DFT results

[DFT (PBEsol)] NaZn2AlTe4 (I-42m, tetragonal): lowest optical phonon at the zone centre (negative if imaginary) = 35.00 cm⁻¹
[r2SCAN+D3(BJ)] Zr2NbTe2 (I4/mmm, tetragonal): lowest optical phonon at the zone centre (negative if imaginary) = 55.61 cm⁻¹
[DFT-LDA] LuHBrI (P63mc, hexagonal): lowest optical phonon at the zone centre (negative if imaginary) = 14.72 cm⁻¹
[hybrid DFT (HSE06)] PtAg3 (Pm-3m, cubic), +1% axial strain in the [111] direction: lowest optical phonon at the zone centre (negative if imaginary) = 108.7 cm⁻¹
[MACE-MPA-0 (machine-learned potential)] TaTi2SiC4 (P3m1, trigonal), -2.4% axial strain in the [0001] direction: lowest optical phonon at the zone centre (negative if imaginary) = 75.94 cm⁻¹
[DFT (r2SCAN)] scandium aluminate (P21/m, monoclinic), +1.5% biaxial strain parallel to (100): lowest optical phonon at the zone centre (negative if imaginary) = 126.0 cm⁻¹, mean electronic relative permittivity = 3.327, long-wavelength refractive index (mean over directions) = 1.824
[DFT-LDA] Hg3As2I2 (C2/m), at 1 GPa: lowest optical phonon at the zone centre (negative if imaginary) = 29.35 cm⁻¹
[HSE06+D3] solid hydrogen peroxide (HO), at p = 8 GPa: lowest optical phonon at the zone centre (negative if imaginary) = 127.9 cm⁻¹
[hybrid DFT (HSE06)] NbTiMo2 (F-43m, cubic): lowest optical phonon at the zone centre (negative if imaginary) = 188.1 cm⁻¹
[PET-MAD-S 1.6 (machine-learned potential)] SrNiBr6 (R-3m, rhombohedral): lowest optical phonon at the zone centre (negative if imaginary) = -30.39 cm⁻¹
[r2SCAN+D3(BJ)] MgCaO2 (R-3m), -2.4% biaxial strain in the (0001) plane, other dimensions held: lowest optical phonon at the zone centre (negative if imaginary) = 238.1 cm⁻¹, mean electronic relative permittivity = 3.385, long-wavelength refractive index (mean over directions) = 1.840, birefringence (extraordinary less ordinary index) = 0.011
[PET-OMat-S (machine-learned potential)] Cu2ZnPbS2Se2 (Fmm2, orthorhombic), lattice parameters set to Cu2ZnGeS2Se2 values: lowest optical phonon at the zone centre (negative if imaginary) = 46.38 cm⁻¹
[PET-MAD-S 1.6 (machine-learned potential)] In4NAs3 (Amm2, orthorhombic): lowest optical phonon at the zone centre (negative if imaginary) = 36.51 cm⁻¹
[DFT (PBEsol)] KCoO2 (P4/nmm, tetragonal), +2% biaxial strain parallel to (001) (remark: not the ground state; doubtful: two programs disagree under PBEsol): lowest optical phonon at the zone centre (negative if imaginary) = 95.05 cm⁻¹
[MACE-MPA-0+D3(BJ) (machine-learned potential)] BiSb3S4Te2 (Cm, monoclinic): lowest optical phonon at the zone centre (negative if imaginary) = 47.33 cm⁻¹
[DFT (PBEsol)] trichromium silicide (Fm-3m, cubic), -1.6% axial strain in the [001] direction: lowest optical phonon at the zone centre (negative if imaginary) = 185.1 cm⁻¹